TlCa2Nb3O10 [P21/c] by r2SCAN => E_form -2.9 eV atom⁻¹
matlockite (PbClF) by r2SCAN+rVV10 => E_form -2.1 eV atom⁻¹ [lab value: formation enthalpy -1.847 eV/atom (298 K)]
K3RhAs [P4/nmm] by PBEsol => E_form -0.3 eV atom⁻¹
Pd7Be [R3] by r2SCAN => E_form -0.1 eV atom⁻¹
CaIr2P2 [P3221] by r2SCAN => E_form -1.0 eV atom⁻¹
CaMgSi [P4/nmm] by r2SCAN => E_form -0.5 eV atom⁻¹
MgF2 [I4/m] by r2SCAN => E_form -3.8 eV atom⁻¹ [lab value: MgF2 (P42/mnm): formation enthalpy -1093.7 kJ/mol, or -3.7785 eV/atom (298 K)]
PbHgI4 [C2/m] by rev-vdW-DF2 => E_form -0.4 eV atom⁻¹